Computed values

r2SCAN+rVV10 gives a gain peak (mostly the O-H stretch of hydrogen-bonded OH bonded to Si; the higher in wavenumber of 2 such) in the infrared difference spectrum (after less before, reacting groups only, field normal to the surface, 20 cm-1 line width) of the step Sn-O-H* + HfCl4 → Sn-O-HfCl3* + HCl (earlier: SnCl4 binds at O-H and loses Cl as HCl, then H2O replaces the grafted group's Cl with OH, releasing HCl (three times)) on α-cristobalite SiO2(101) with 4.9 single silanols per nm² (1.6 nm² cell) (remark: not checked against measurements; the product may have lower forms) a ΔI_IR gained per cell (equal-height single line) of 110 km/mol. r2SCAN+rVV10 gives a gain peak (mostly the C-C stretch of CH2 bonded to C and Ru) in the infrared difference spectrum (after less before, reacting groups only, field normal to the surface, 20 cm-1 line width) of the step Ru(dmbd)(CO)3 → Ru(dmbd)(CO)2* + CO (dmbd = 2,3-dimethylbutadiene) on hydroxyl-covered (0001) face of alpha-Al2O3 with 15.3 bridged OH groups/nm² (supercell cross-section 1.4 nm²) (remark: not checked against measurements; the product may have lower forms) a ΔI_IR gained per cell (equal-height single line) of 4.3 km/mol. r2SCAN+rVV10 gives a gain peak (mostly the antisymmetric Si-N stretch of N bonded to Hf and two Si) in the infrared difference spectrum (after less before, reacting groups only, field normal to the surface, 20 cm-1 line width) of the step N-H* + N-HfCl3* → (N)2HfCl2* + HCl (earlier: HfCl4 binds at N-H and loses Cl as HCl) on β-Si3N4(0001) functionalized with NH2 at 6.0/nm² and NH at 6.0/nm² (supercell cross-section 1.5 nm²) (remark: not checked against measurements; the product may have lower forms) a ΔI_IR gained per cell (equal-height single line) of 51 km/mol. r2SCAN+rVV10 gives a gain peak (mostly the wag of CH2 bonded to C and N) in the infrared difference spectrum (after less before, reacting groups only, field normal to the surface, 20 cm-1 line width) of the step Hf(NEtMe)4 → Hf(NEtMe)3* + NEtMe* on clean p(2×2)-reconstructed Ge(100) surface with asymmetric dimers (supercell cross-section 1.3 nm²) (remark: not checked against measurements; the product may have lower forms) a ΔI_IR gained per cell (equal-height single line) of 5.5 km/mol. r2SCAN+rVV10 gives a gain peak (mostly the C-O stretch of CO bonded to Ni and Ru) in the infrared difference spectrum (after less before, reacting groups only, field normal to the surface, 20 cm-1 line width) of the step Ni(CO)4 → Ni(CO)3* + CO* on bare Ru(0001) (1.0 nm² cell) (remark: not checked against measurements; the product may have lower forms) a ΔI_IR gained per cell (equal-height single line) of 120 km/mol. r2SCAN+rVV10 predicts that a gain peak (mostly the Ge-H stretch of GeH bonded to three Si) in the infrared difference spectrum (after less before, reacting groups only, field normal to the surface, 20 cm-1 line width) of the step H2O(g) → OH* + H* (at neighbouring atoms of two dimers in one row (bare Ge and bare Ge)) on bare Si(001)-2×1 (supercell cross-section 2.4 nm²) (remark: not checked against measurements; the product may have lower forms) has a ΔI_IR gained per cell (equal-height single line) of 17 km/mol. r2SCAN+rVV10 gives a gain peak (mostly the O-H stretch of OH bonded to two Hf; the higher in wavenumber of 2 such) in the infrared difference spectrum (after less before, reacting groups only, field normal to the surface, 20 cm-1 line width) of the step O-HfCl3* + H2O → O-HfCl2(OH)* + HCl (earlier: HfCl4 binds at O-H and loses Cl as HCl) on amorphous HfO2 with 6.7 OH per nm² (1.2 nm² cell) (remark: not checked against measurements; one small patch, and a learned potential made the glass; the product may have lower forms) a ΔI_IR gained per cell (equal-height single line) of 3.0 km/mol. r2SCAN+rVV10 gives a gain peak (mostly the N-H stretch of NH bonded to three Al) in the infrared difference spectrum (after less before, reacting groups only, field normal to the surface, 20 cm-1 line width) of the step N-H* + N-Hf(NH2)3* → (N)2Hf(NH2)2* + NH3 (earlier: HfCl4 binds at N-H and loses Cl as HCl, then NH3 replaces the grafted group's Cl with NH2, releasing HCl (three times)) on (10-10) surface of AlN with one NH2 group bonded to each outermost aluminum and one hydrogen atom to each outermost nitrogen (supercell cross-section 0.9 nm²) (remark: not checked against measurements; the product may have lower forms) a ΔI_IR gained per cell (equal-height single line) of 9.1 km/mol. r2SCAN+rVV10 gives a gain peak (mostly the rock of CH3 bonded to N; the 3rd highest in wavenumber of 3 such) in the infrared difference spectrum (after less before, reacting groups only, field normal to the surface, 20 cm-1 line width) of the step SiMe3(NMe2) → SiMe3* + NMe2* on bare monoclinic ZrO2(-111) (1.3 nm² cell) (remark: not checked against measurements; the product may have lower forms) a ΔI_IR gained per cell (equal-height single line) of 1.3 km/mol. r2SCAN+rVV10 predicts that a gain peak (mostly the symmetric C-H stretch of CH3 bonded to Si) in the infrared difference spectrum (after less before, reacting groups only, field normal to the surface, 20 cm-1 line width) of the step O-H* + SiMe3(NMe2) → O-SiMe3* + HNMe2 on amorphous InGaZnO4 with a surface OH density of 6.9 nm⁻² (supercell cross-section 1.2 nm²) (remark: not checked against measurements; one small patch, and a learned potential made the glass; the product may have lower forms) has a ΔI_IR gained per cell (equal-height single line) of 4.2 km/mol.